Simulation summary

LuScTi4Co6 (I4/mmm) was studied in MACE-MPA-0 (machine-learned potential), where its speed of sound (shear waves, polycrystal) equals 2.651 km s⁻¹ and its θD from elastic constants equals 365.3 K.
tetragonal Sc₄Ti₂MgZnN₂ (I4/mmm) was studied in r2SCAN+rVV10, where its electronic density of states near the Fermi level (within about 0.2 eV) equals 0.496 states/eV per atom.
Within PET-OMAD-S (machine-learned potential), rhombohedral Ga₃Al₄P₃As₄ (R3m) (remark: without LO-TO splitting) is found to have a top zone-centre optical mode of 433 cm^-1.
Within PBEsol, orthorhombic zinc metagermanate (Amm2) (uniaxially strained by +2.4% along [010]) is found to have an average volume per atom of 14.4 Å^3/atom.